Simulation summary

[HSE06 ΔSCF] Al2O3 film on the Al0.25Ga0.75N(0001) substrate, O atom (bonded to 2 Al at 1.69 to 1.73 Å with an angle of 120°; 3.4 Å from the defect's centre; 4.9 Å into the amorphous Al2O3 from the interface at the Ga face (0001) of Al0.25Ga0.75N) at an O vacancy (charge 0; 3.9 Å into the amorphous Al2O3 from the interface at the N face (000-1) of Al0.25Ga0.75N) in a stack (remark: atoms' shifts narrowly missed their lab check; one small model of the interface; the glass has partly ordered): O 1s BE shift (reference: mean peak position inside the amorphous Al2O3, defect absent) = -1.40 eV
[LAK ΔSCF on r2SCAN geometries] amorphous In-Ga-O with In:Ga = 1:2, O atom (of a hydroxyl; neighbours Ga at 1.87 Å (which has 4 O), In at 2.17 Å (6 O); H at 1.016 Å; 1.02 Å from the defect) at interstitial H (charge +1; as a hydroxyl; nearest metals Ga at 2.3 Å, In at 2.5 Å, Ga at 2.7 Å, Ga at 2.8 Å and In at 3.1 Å) (remark: a learned potential made the glass; without the cell's charged background, about 0.2 eV higher per unit of positive charge): core-electron binding energy shift ΔCEBE of O 1s from the O mean in the defect-free film = 1.29 eV
[LAK ΔSCF on r2SCAN geometries] amorphous In-Zn oxide (In:Zn = 1:3), O atom (of those within 4 Å) whose 1s level changes most at an O vacancy (charge 0) (remark: not checked against measurements; a learned potential made the glass; most sites may ionize in a larger cell; some sites aren't minima in HSE06; some sites include a lasting rearrangement of the glass): O 1s core-level shift (CLS) averaged over 16 sites and referenced to the mean O binding energy in the defect-free film = -0.15 eV, ΔBE(O 1s) relative to the O mean in the defect-free film (min of 16 sites) = -0.85 eV, XPS binding-energy shift of O 1s from the oxygen average in the defect-free film (highest value among 16 sites) = 0.49 eV, 1-standard-deviation spread of the O 1s XPS chemical shift over 16 sites = 0.32 eV, O 1s core-level binding energy shift relative to the O average in the defect-free film, averaged over the 3 sites bonded to 3 In and 1 Zn = -0.36 eV, O 1s core-level binding energy shift relative to the O average in the defect-free film, averaged over the 8 sites bonded to 1 In and 3 Zn = -0.06 eV
[PBEsol ΔSCF on r2SCAN+rVV10 geometries] hydroxylated MgO(111) surface with 13.1 bridging OH groups per nm², O atom (in CH3O3S; bonded to S; accepting an H bond from O; one of 2 alike) of the adsorbed product of the step OH* + MeSO3H → O3SMe* + H2O, adsorbed at an areal density of 1.09/nm² (remark: not checked against measurements; the product may have lower forms): shift in oxygen 1s binding energy from that of oxygen bonded to sulfur in methanesulfonic acid vapor = -3.25 eV
[RPBE ΔSCF on r2SCAN+rVV10 geometries] clean (0001) surface of cobalt, O atom (in OH; bonded to H, and to 3 Co of the surface; one of 2 alike) of reacted H2O2 (split into 2 × OH (on Co)), adsorbed at an areal density of 1.19/nm² (remark: not checked against measurements; other products may be lower): O 1s core-level shift relative to O bonded to H and O in gas-phase H2O2 (adsorbate-free surface's work function added) = -4.43 eV
[HSE06 ΔSCF] a-HfO2/a-SiO2 stack, O atom (bonded to 2 Si at 1.63 Å with an angle of 129°; 6.0 Å into the amorphous SiO2 from the interface) in a stack (remark: atoms' shifts narrowly missed their lab check; one small model of the interface; includes this model's interface dipole): ΔEB(O 1s) referenced to the average line position inside the a-HfO2 layer = 1.66 eV
[HSE06 ΔSCF on HSE06+D3(BJ) geometries] 1L WS2 covered by amorphous HfO2, O atom (bonded to 2 Hf at 1.92 to 1.97 Å with an angle of 136°; 6.6 Å into the amorphous HfO2 from the interface) in a stack (remark: atoms' shifts narrowly missed their lab check; one small model of the interface): ΔEB(O 1s) referenced to the average line position inside the a-HfO2 layer = -0.54 eV
[r2SCAN ΔSCF] amorphous In-Ga-Zn oxide (In:Ga:Zn = 1:3:2), O atom (neighbours Ga at 1.85 Å (which has 4 O), Ga at 1.90 Å (4 O), Zn at 2.19 Å (5 O), Ga at 2.26 Å (5 O); 3.11 Å from the defect) at an O vacancy holding one H (charge -1; as H on metal; the missing O was bonded to 1 Ga and 3 Zn; nearest metals Ga at 1.6 Å, Zn at 1.6 Å, Ga at 2.0 Å, Ga at 3.2 Å and Ga at 3.3 Å) (remark: not checked against measurements; a learned potential made the glass; it may ionize in a larger cell; metals trap two of the electrons, and in HSE06 such forms are almost never as stable as charge +1; without the cell's charged background, about 0.2 eV higher per unit of positive charge): core-electron binding energy shift ΔCEBE of O 1s from the O mean in the defect-free film = -0.03 eV
[HSE06 ΔSCF on HSE06+D3(BJ) geometries] 1L MoS2 covered by amorphous Al2O3, O atom (bonded to 3 Al at 1.72 to 1.82 Å; 2.4 Å from the defect's centre; 2.6 Å into the amorphous Al2O3 from the interface) at an O dangling bond (backed by one Al) (charge -1; 1.3 Å into the amorphous Al2O3 from the interface) in a stack (remark: atoms' shifts narrowly missed their lab check; one small model of the interface): O 1s BE shift (reference: mean peak position inside the amorphous Al2O3, defect absent) = -0.10 eV
[HSE06 ΔSCF on r2SCAN geometries] rutile SnO2, Nb on the Sn site (NbSn), charge +1, atom: O with 1 Nb at 1.99 Å and 2 Sn at 2.11 to 2.12 Å, 2.0 Å from the defect (remark: such values missed their lab check): O 1s BE shift vs. pristine crystal = 0.49 eV
[RPBE ΔSCF on r2SCAN+rVV10 geometries] (0001) face of ruthenium with 25% of its hcp hollows filled by oxygen in a 2×2 superstructure, O atom (bonded to H and C, and to Ru of the surface; donating an H bond to O) of intact adsorbed MeOH, adsorbed at an areal density of 0.99/nm² (remark: not checked against measurements): core-level O 1s binding-energy shift (relative to O bonded to H and C in gaseous MeOH, after adding the adsorbate-free surface's work function) = -0.83 eV
[r2SCAN ΔSCF] α-Al2O3 (space group R-3c, No. 167), H–Si complex (H(i)–Si(Al)), charge 0, atom: O with 3 Al at 1.74 to 1.82 Å and 1 O at 2.27 Å, 1.8 Å from the defect (remark: such values missed their lab check): O 1s BE shift vs. pristine crystal = -1.78 eV, O 1s BE shift due to initial-state effects, relative to the perfect lattice = -1.89 eV, final-state term of the O 1s CLS (referenced to the defect-free bulk) = 0.11 eV
[HSE06 ΔSCF on r2SCAN geometries] amorphous In-Ga-O with In:Ga = 2:1, O atom (neighbours Ga at 1.86 Å (which has 4 O), Ga at 1.92 Å (4 O), Ga at 1.95 Å (5 O)), sample 1, generated by quenching, no defect introduced (remark: not checked against measurements; a learned potential made the glass): core-electron binding energy shift ΔCEBE of O 1s from the O mean in the defect-free film = 0.88 eV
[r2SCAN ΔSCF on r2SCAN+rVV10 geometries] bare Si(100), with buckled dimers (p(2×2)), O atom (bonded to H and O) of intact adsorbed H2O2, coverage 0.85 per nm² (remark: not checked against measurements; at best metastable, as a reacted form is lower; less sure, as electrons probably drifted into a level that the hole pulls down): O 1s core-electron binding energy shift (ΔCEBE) from the O with bonded neighbours H and O in H2O2 vapour = -3.44 eV, final-state (screening) part of the O 1s shift (relative to O bonded to H and O in gaseous H2O2) = -4.92 eV
[HSE06 ΔSCF on r2SCAN geometries] amorphous In-Ga-O with In:Ga = 3:1, O atom (neighbours In at 2.12 Å (which has 6 O), In at 2.17 Å (5 O), In at 2.26 Å (6 O), In at 2.27 Å (5 O); 2.76 Å from the defect) at an O vacancy (charge +2; the missing O was bonded to 2 In and 1 Ga; nearest metals In at 2.4 Å, In at 2.5 Å, Ga at 3.0 Å, In at 3.2 Å and Ga at 3.4 Å) (remark: not checked against measurements; a learned potential made the glass; without the cell's charged background, about 0.2 eV higher per unit of positive charge): core-electron binding energy shift ΔCEBE of O 1s from the O mean in the defect-free film = 0.29 eV
[r2SCAN ΔSCF] amorphous In-Zn-O with In:Zn = 5:1, O atom (neighbours Zn at 1.98 Å (which has 4 O), In at 2.09 Å (6 O), In at 2.14 Å (4 O), In at 2.58 Å (5 O); 3.72 Å from the defect) at an O vacancy holding two H (charge 0; as two H on metals; the missing O was bonded to 4 In and 1 Zn; nearest metals Zn at 1.7 Å, In at 2.4 Å, In at 2.6 Å, In at 2.7 Å and In at 2.7 Å) (remark: not checked against measurements; a learned potential made the glass): core-electron binding energy shift ΔCEBE of O 1s from the O mean in the defect-free film = 0.02 eV